Calculated properties

We ran DFT-r2SCAN on ordered ZnTe0.8Se0.2 (I-4, #82) and found that its r2SCAN electronic dielectric constant is 7.59.
When Sr2Pt6Al (C2/m, #12) is calculated with r2SCAN+rVV10, the compression modulus is 143 GPa.
When the point defect C_i in palladium(II) selenide (PdSe) (P4_2/mbc, #135) is calculated with the study of a defect (r2SCAN, against HSE06's band edges), the defect formation energy at mid-gap under the most favorable growth conditions is 3.39 eV and the ΔEf of the interstitial (EF at mid-gap, μ of the pure element) is 3.39 eV.
When BiInTe (P2_1/m, #11) is calculated with r2SCAN+rVV10, the volume per atom is 33.9 Å³/atom.
We ran r2SCAN+rVV10 on NbTeSe (P2_1/m, #11) and found that its modulus of rigidity is 25 GPa and its Young's modulus of elasticity is 63 GPa.
We ran DFT-r2SCAN on orthorhombic ruthenium sesquisilicide and found that its modulus of rigidity is 128 GPa and its Young's modulus of elasticity is 321 GPa.
When double perovskite Ba2MgOsO6 is calculated with DFT-r2SCAN, the magnetization M is 0.20 μB/atom.
We ran DFT-HSE06 on CdInAsS (R3m, #160) and found that its theoretical bandgap energy is 0.92 eV.
We ran r2SCANh on Zn7In8Al8SnO32 (Fmm2, #42) and found that its volume per atom is 11.6 Å³/atom.
When AgGa5Se8 (Amm2) is calculated with r2SCAN+rVV10, the volume per atom is 24.3 Å³/atom.
When the AgZnInTe3 (110) surface (I-42d, #122) is calculated with r2SCAN+rVV10, the ionization energy is 5.34 eV.
When La3GaO6 (Cmc2_1, #36) is calculated with DFT-r2SCAN, the Wulff-shape surface energy Σγ_hkl A_hkl/ΣA_hkl is 0.97 J/m².
We ran DFT-r2SCAN on Y2O2(SeO3) (P2_1/c, #14) and found that its magnetization M is 0.00 μB/atom.
When cubic BaSnO3 (Pm-3m) is calculated with DFT-HSE06, the theoretical bandgap energy is 2.64 eV. Experiment gives it a band gap of 3.1 eV (perovskite).
We ran DFT-HSE06 on Ag2HgGeSe2S2 (Pc, #7) and found that its theoretical bandgap energy is 1.22 eV.
We ran DFT-r2SCAN on PrCuGe (P-6m2, #187) (remark: 4f moments left out) and found that its magnetization M is 0.07 μB/atom.